Calculated properties

When gaseous InCl(NEt2) (name: chloro(diethylamido)indium) is calculated with G0W0@ωB97X-D3(BJ)//ωB97X-D3(BJ) (remark: not checked against measurements), the ionisation energy of occupied level 1, counted from the highest, degenerate levels grouped is 8.5 eV, the ionisation energy of occupied level 2, counted from the highest, degenerate levels grouped is 9.7 eV, the ionisation energy of occupied level 3, counted from the highest, degenerate levels grouped is 9.9 eV, the ionisation energy of occupied level 4, counted from the highest, degenerate levels grouped is 10.1 eV, the ionisation energy of occupied level 5, counted from the highest, degenerate levels grouped is 10.5 eV and the ionisation energy of occupied level 6, counted from the highest, degenerate levels grouped is 11.0 eV.

We ran G0W0@ωB97X-D3(BJ)//ωB97X-D3(BJ) on gaseous SnCl2(NMe2) (name: dichloro(dimethylamido)tin) (remark: not checked against measurements) and found that its ionisation energy of occupied level 1, counted from the highest, degenerate levels grouped is 8.9 eV, its ionisation energy of occupied level 2, counted from the highest, degenerate levels grouped is 10.5 eV, its ionisation energy of occupied level 3, counted from the highest, degenerate levels grouped is 10.8 eV, its ionisation energy of occupied level 4, counted from the highest, degenerate levels grouped is 10.8 eV, its ionisation energy of occupied level 5, counted from the highest, degenerate levels grouped is 11.2 eV and its ionisation energy of occupied level 6, counted from the highest, degenerate levels grouped is 11.3 eV.

We ran G0W0@ωB97X-D3(BJ)//ωB97X-D3(BJ) on gaseous SiF3(NCO) (name: trifluoro(isocyanato)silane) and found that its ionisation energy of occupied level 1, counted from the highest, degenerate levels grouped is 12.7 eV, its ionisation energy of occupied level 2, counted from the highest, degenerate levels grouped is 16.1 eV, its ionisation energy of occupied level 3, counted from the highest, degenerate levels grouped is 16.6 eV, its ionisation energy of occupied level 4, counted from the highest, degenerate levels grouped is 17.2 eV, its ionisation energy of occupied level 5, counted from the highest, degenerate levels grouped is 17.2 eV and its ionisation energy of occupied level 6, counted from the highest, degenerate levels grouped is 18.3 eV.

We ran G0W0@ωB97X-D3(BJ)//ωB97X-D3(BJ) on gaseous SiFI3 (name: fluorotriiodosilane) and found that its ionisation energy of occupied level 1, counted from the highest, degenerate levels grouped is 9.8 eV, its ionisation energy of occupied level 2, counted from the highest, degenerate levels grouped is 10.2 eV, its ionisation energy of occupied level 3, counted from the highest, degenerate levels grouped is 10.7 eV, its ionisation energy of occupied level 4, counted from the highest, degenerate levels grouped is 11.1 eV, its ionisation energy of occupied level 5, counted from the highest, degenerate levels grouped is 12.4 eV and its ionisation energy of occupied level 6, counted from the highest, degenerate levels grouped is 15.2 eV.

When gaseous NiF2 (name: nickel difluoride) is calculated with G0W0@ωB97X-D3(BJ)//ωB97X-D3(BJ) (remark: not checked against measurements), the ionisation energy of occupied level 1, counted from the highest, degenerate levels grouped is 12.5 eV, the ionisation energy of occupied level 2, counted from the highest, degenerate levels grouped is 13.5 eV, the ionisation energy of occupied level 3, counted from the highest, degenerate levels grouped is 13.7 eV, the ionisation energy of occupied level 4, counted from the highest, degenerate levels grouped is 13.9 eV, the ionisation energy of occupied level 5, counted from the highest, degenerate levels grouped is 14.4 eV and the ionisation energy of occupied level 6, counted from the highest, degenerate levels grouped is 15.0 eV.

When gaseous CF2Cl (name: chlorodifluoromethyl radical) is calculated with G0W0@ωB97X-D3(BJ)//ωB97X-D3(BJ) (remark: not checked against measurements), the ionisation energy of occupied level 1, counted from the highest, degenerate levels grouped is 10.2 eV, the ionisation energy of occupied level 2, counted from the highest, degenerate levels grouped is 13.1 eV, the ionisation energy of occupied level 3, counted from the highest, degenerate levels grouped is 13.6 eV, the ionisation energy of occupied level 4, counted from the highest, degenerate levels grouped is 15.7 eV, the ionisation energy of occupied level 5, counted from the highest, degenerate levels grouped is 16.1 eV and the ionisation energy of occupied level 6, counted from the highest, degenerate levels grouped is 16.3 eV.

We ran G0W0@ωB97X-D3(BJ)//ωB97X-D3(BJ) on gaseous CHFCl (name: chlorofluoromethyl radical) (remark: not checked against measurements) and found that its ionisation energy of occupied level 1, counted from the highest, degenerate levels grouped is 9.4 eV, its ionisation energy of occupied level 2, counted from the highest, degenerate levels grouped is 12.7 eV, its ionisation energy of occupied level 3, counted from the highest, degenerate levels grouped is 12.9 eV, its ionisation energy of occupied level 4, counted from the highest, degenerate levels grouped is 13.6 eV, its ionisation energy of occupied level 5, counted from the highest, degenerate levels grouped is 14.6 eV and its ionisation energy of occupied level 6, counted from the highest, degenerate levels grouped is 16.6 eV.

When gaseous PtMe3(NH2) (name: amidotrimethylplatinum) is calculated with G0W0@ωB97X-D3(BJ)//ωB97X-D3(BJ) (remark: not checked against measurements), the ionisation energy of occupied level 1, counted from the highest, degenerate levels grouped is 8.5 eV, the ionisation energy of occupied level 2, counted from the highest, degenerate levels grouped is 8.5 eV, the ionisation energy of occupied level 3, counted from the highest, degenerate levels grouped is 9.8 eV, the ionisation energy of occupied level 4, counted from the highest, degenerate levels grouped is 10.8 eV, the ionisation energy of occupied level 5, counted from the highest, degenerate levels grouped is 12.0 eV and the ionisation energy of occupied level 6, counted from the highest, degenerate levels grouped is 12.4 eV.

We ran G0W0@ωB97X-D3(BJ)//ωB97X-D3(BJ) on gaseous (SiMeCl2)2 (name: 1,1,2,2-tetrachloro-1,2-dimethyldisilane) and found that its ionisation energy of occupied level 1, counted from the highest, degenerate levels grouped is 10.1 eV, its ionisation energy of occupied level 2, counted from the highest, degenerate levels grouped is 11.8 eV, its ionisation energy of occupied level 3, counted from the highest, degenerate levels grouped is 12.1 eV, its ionisation energy of occupied level 4, counted from the highest, degenerate levels grouped is 12.5 eV, its ionisation energy of occupied level 5, counted from the highest, degenerate levels grouped is 13.3 eV and its ionisation energy of occupied level 6, counted from the highest, degenerate levels grouped is 13.7 eV.

When gaseous Si(SiMe3)F2 (name: difluoro(trimethylsilyl)silicon) is calculated with G0W0@ωB97X-D3(BJ)//ωB97X-D3(BJ) (remark: not checked against measurements), the ionisation energy of occupied level 1, counted from the highest, degenerate levels grouped is 8.1 eV, the ionisation energy of occupied level 2, counted from the highest, degenerate levels grouped is 10.8 eV, the ionisation energy of occupied level 3, counted from the highest, degenerate levels grouped is 11.5 eV, the ionisation energy of occupied level 4, counted from the highest, degenerate levels grouped is 11.7 eV, the ionisation energy of occupied level 5, counted from the highest, degenerate levels grouped is 14.0 eV and the ionisation energy of occupied level 6, counted from the highest, degenerate levels grouped is 14.3 eV.

When gaseous HCS (name: thioformyl radical) is calculated with G0W0@ωB97X-D3(BJ)//ωB97X-D3(BJ) (remark: not checked against measurements), the ionisation energy of occupied level 1, counted from the highest, degenerate levels grouped is 8.5 eV, the ionisation energy of occupied level 2, counted from the highest, degenerate levels grouped is 11.3 eV, the ionisation energy of occupied level 3, counted from the highest, degenerate levels grouped is 12.3 eV, the ionisation energy of occupied level 4, counted from the highest, degenerate levels grouped is 12.7 eV, the ionisation energy of occupied level 5, counted from the highest, degenerate levels grouped is 14.7 eV and the ionisation energy of occupied level 6, counted from the highest, degenerate levels grouped is 15.3 eV.

When gaseous WI2 (name: tungsten diiodide) is calculated with G0W0@ωB97X-D3(BJ)//ωB97X-D3(BJ) (remark: not checked against measurements), the ionisation energy of occupied level 1, counted from the highest, degenerate levels grouped is 7.7 eV, the ionisation energy of occupied level 2, counted from the highest, degenerate levels grouped is 8.9 eV, the ionisation energy of occupied level 3, counted from the highest, degenerate levels grouped is 9.0 eV, the ionisation energy of occupied level 4, counted from the highest, degenerate levels grouped is 10.1 eV, the ionisation energy of occupied level 5, counted from the highest, degenerate levels grouped is 10.2 eV and the ionisation energy of occupied level 6, counted from the highest, degenerate levels grouped is 10.4 eV.

When gaseous SnBr3 (name: tin tribromide) is calculated with G0W0@ωB97X-D3(BJ)//ωB97X-D3(BJ) (remark: not checked against measurements), the ionisation energy of occupied level 1, counted from the highest, degenerate levels grouped is 9.2 eV, the ionisation energy of occupied level 2, counted from the highest, degenerate levels grouped is 11.0 eV, the ionisation energy of occupied level 3, counted from the highest, degenerate levels grouped is 11.2 eV, the ionisation energy of occupied level 4, counted from the highest, degenerate levels grouped is 11.4 eV, the ionisation energy of occupied level 5, counted from the highest, degenerate levels grouped is 11.7 eV and the ionisation energy of occupied level 6, counted from the highest, degenerate levels grouped is 12.1 eV.

We ran G0W0@ωB97X-D3(BJ)//ωB97X-D3(BJ) on gaseous SnEt3 (name: triethyltin) (remark: not checked against measurements) and found that its ionisation energy of occupied level 1, counted from the highest, degenerate levels grouped is 7.3 eV, its ionisation energy of occupied level 2, counted from the highest, degenerate levels grouped is 9.2 eV, its ionisation energy of occupied level 3, counted from the highest, degenerate levels grouped is 9.5 eV, its ionisation energy of occupied level 4, counted from the highest, degenerate levels grouped is 12.4 eV, its ionisation energy of occupied level 5, counted from the highest, degenerate levels grouped is 12.6 eV and its ionisation energy of occupied level 6, counted from the highest, degenerate levels grouped is 12.8 eV.

We ran G0W0@ωB97X-D3(BJ)//ωB97X-D3(BJ) on gaseous Y(NH2)(OiPr)2 (name: amidodiisopropoxoyttrium) (remark: not checked against measurements) and found that its ionisation energy of occupied level 1, counted from the highest, degenerate levels grouped is 8.8 eV, its ionisation energy of occupied level 2, counted from the highest, degenerate levels grouped is 9.7 eV, its ionisation energy of occupied level 3, counted from the highest, degenerate levels grouped is 9.9 eV, its ionisation energy of occupied level 4, counted from the highest, degenerate levels grouped is 11.7 eV, its ionisation energy of occupied level 5, counted from the highest, degenerate levels grouped is 12.6 eV and its ionisation energy of occupied level 6, counted from the highest, degenerate levels grouped is 13.1 eV.

When gaseous IF5 (name: iodine pentafluoride) is calculated with G0W0@ωB97X-D3(BJ)//ωB97X-D3(BJ), the ionisation energy of occupied level 1, counted from the highest, degenerate levels grouped is 13.3 eV, the ionisation energy of occupied level 2, counted from the highest, degenerate levels grouped is 15.5 eV, the ionisation energy of occupied level 3, counted from the highest, degenerate levels grouped is 15.6 eV, the ionisation energy of occupied level 4, counted from the highest, degenerate levels grouped is 16.1 eV, the ionisation energy of occupied level 5, counted from the highest, degenerate levels grouped is 16.6 eV and the ionisation energy of occupied level 6, counted from the highest, degenerate levels grouped is 17.4 eV.

When gaseous SnMe3(dmae) (name: (2-dimethylaminoethoxo)trimethyltin) is calculated with G0W0@ωB97X-D3(BJ)//ωB97X-D3(BJ), the ionisation energy of occupied level 1, counted from the highest, degenerate levels grouped is 8.7 eV.

When gaseous IrH(chd) (name: (1,3-cyclohexadiene)hydridoiridium) is calculated with G0W0@ωB97X-D3(BJ)//ωB97X-D3(BJ) (remark: not checked against measurements), the ionisation energy of occupied level 1, counted from the highest, degenerate levels grouped is 7.7 eV, the ionisation energy of occupied level 2, counted from the highest, degenerate levels grouped is 8.2 eV, the ionisation energy of occupied level 3, counted from the highest, degenerate levels grouped is 8.5 eV, the ionisation energy of occupied level 4, counted from the highest, degenerate levels grouped is 8.8 eV, the ionisation energy of occupied level 5, counted from the highest, degenerate levels grouped is 10.2 eV and the ionisation energy of occupied level 6, counted from the highest, degenerate levels grouped is 10.7 eV.

We ran G0W0@ωB97X-D3(BJ)//ωB97X-D3(BJ) on gaseous Sb(vinyl)3 (name: trivinylantimony) and found that its ionisation energy of occupied level 1, counted from the highest, degenerate levels grouped is 8.7 eV.

When gaseous Co(CO)(NO)(SMe2) (name: carbonyl(dimethyl sulfide)(nitrosyl)cobalt) is calculated with G0W0@ωB97X-D3(BJ)//ωB97X-D3(BJ) (remark: not checked against measurements; spin-contaminated), the ionisation energy of occupied level 1, counted from the highest, degenerate levels grouped is 7.2 eV, the ionisation energy of occupied level 2, counted from the highest, degenerate levels grouped is 7.5 eV, the ionisation energy of occupied level 3, counted from the highest, degenerate levels grouped is 7.6 eV, the ionisation energy of occupied level 4, counted from the highest, degenerate levels grouped is 7.7 eV, the ionisation energy of occupied level 5, counted from the highest, degenerate levels grouped is 8.3 eV and the ionisation energy of occupied level 6, counted from the highest, degenerate levels grouped is 8.4 eV.

When gaseous Cu(CO) (name: carbonylcopper) is calculated with G0W0@ωB97X-D3(BJ)//ωB97X-D3(BJ) (remark: not checked against measurements), the ionisation energy of occupied level 1, counted from the highest, degenerate levels grouped is 6.6 eV, the ionisation energy of occupied level 2, counted from the highest, degenerate levels grouped is 9.7 eV, the ionisation energy of occupied level 3, counted from the highest, degenerate levels grouped is 9.9 eV, the ionisation energy of occupied level 4, counted from the highest, degenerate levels grouped is 10.2 eV, the ionisation energy of occupied level 5, counted from the highest, degenerate levels grouped is 15.2 eV and the ionisation energy of occupied level 6, counted from the highest, degenerate levels grouped is 15.6 eV.

When gaseous HfH3(SH) (name: trihydrido(sulfanyl)hafnium) is calculated with G0W0@ωB97X-D3(BJ)//ωB97X-D3(BJ) (remark: not checked against measurements), the ionisation energy of occupied level 1, counted from the highest, degenerate levels grouped is 10.6 eV, the ionisation energy of occupied level 2, counted from the highest, degenerate levels grouped is 11.1 eV, the ionisation energy of occupied level 3, counted from the highest, degenerate levels grouped is 11.3 eV, the ionisation energy of occupied level 4, counted from the highest, degenerate levels grouped is 12.6 eV, the ionisation energy of occupied level 5, counted from the highest, degenerate levels grouped is 14.5 eV and the ionisation energy of occupied level 6, counted from the highest, degenerate levels grouped is 22.4 eV.

We ran G0W0@ωB97X-D3(BJ)//ωB97X-D3(BJ) on gaseous CoCl2(SMe2) (name: dichloro(dimethyl sulfide)cobalt) (remark: not checked against measurements) and found that its ionisation energy of occupied level 1, counted from the highest, degenerate levels grouped is 9.7 eV, its ionisation energy of occupied level 2, counted from the highest, degenerate levels grouped is 9.8 eV, its ionisation energy of occupied level 3, counted from the highest, degenerate levels grouped is 10.3 eV, its ionisation energy of occupied level 4, counted from the highest, degenerate levels grouped is 10.5 eV, its ionisation energy of occupied level 5, counted from the highest, degenerate levels grouped is 10.6 eV and its ionisation energy of occupied level 6, counted from the highest, degenerate levels grouped is 10.8 eV.

We ran G0W0@ωB97X-D3(BJ)//ωB97X-D3(BJ) on gaseous VH(NHMe)3 (name: hydridotris(methylamido)vanadium) (remark: not checked against measurements) and found that its ionisation energy of occupied level 1, counted from the highest, degenerate levels grouped is 7.7 eV, its ionisation energy of occupied level 2, counted from the highest, degenerate levels grouped is 8.5 eV, its ionisation energy of occupied level 3, counted from the highest, degenerate levels grouped is 8.9 eV, its ionisation energy of occupied level 4, counted from the highest, degenerate levels grouped is 9.1 eV, its ionisation energy of occupied level 5, counted from the highest, degenerate levels grouped is 9.5 eV and its ionisation energy of occupied level 6, counted from the highest, degenerate levels grouped is 9.8 eV.

We ran G0W0@ωB97X-D3(BJ)//ωB97X-D3(BJ) on gaseous PdMe (name: methylpalladium) (remark: not checked against measurements) and found that its ionisation energy of occupied level 1, counted from the highest, degenerate levels grouped is 7.8 eV, its ionisation energy of occupied level 2, counted from the highest, degenerate levels grouped is 8.8 eV, its ionisation energy of occupied level 3, counted from the highest, degenerate levels grouped is 9.3 eV, its ionisation energy of occupied level 4, counted from the highest, degenerate levels grouped is 9.4 eV, its ionisation energy of occupied level 5, counted from the highest, degenerate levels grouped is 10.3 eV and its ionisation energy of occupied level 6, counted from the highest, degenerate levels grouped is 11.3 eV.

When gaseous NiCl2(PH3) (name: dichloro(phosphine)nickel) is calculated with G0W0@ωB97X-D3(BJ)//ωB97X-D3(BJ) (remark: not checked against measurements), the ionisation energy of occupied level 1, counted from the highest, degenerate levels grouped is 9.9 eV, the ionisation energy of occupied level 2, counted from the highest, degenerate levels grouped is 10.2 eV, the ionisation energy of occupied level 3, counted from the highest, degenerate levels grouped is 10.7 eV, the ionisation energy of occupied level 4, counted from the highest, degenerate levels grouped is 10.9 eV, the ionisation energy of occupied level 5, counted from the highest, degenerate levels grouped is 11.0 eV and the ionisation energy of occupied level 6, counted from the highest, degenerate levels grouped is 11.2 eV.

We ran G0W0@ωB97X-D3(BJ)//ωB97X-D3(BJ) on gaseous Sb(OEt)3 (name: triethoxoantimony) and found that its ionisation energy of occupied level 1, counted from the highest, degenerate levels grouped is 9.7 eV.

When gaseous HfCl2(NH3) (name: amminedichlorohafnium) is calculated with G0W0@ωB97X-D3(BJ)//ωB97X-D3(BJ) (remark: not checked against measurements; spin-contaminated), the ionisation energy of occupied level 1, counted from the highest, degenerate levels grouped is 6.4 eV, the ionisation energy of occupied level 2, counted from the highest, degenerate levels grouped is 11.4 eV, the ionisation energy of occupied level 3, counted from the highest, degenerate levels grouped is 11.7 eV, the ionisation energy of occupied level 4, counted from the highest, degenerate levels grouped is 12.1 eV, the ionisation energy of occupied level 5, counted from the highest, degenerate levels grouped is 12.7 eV and the ionisation energy of occupied level 6, counted from the highest, degenerate levels grouped is 14.1 eV.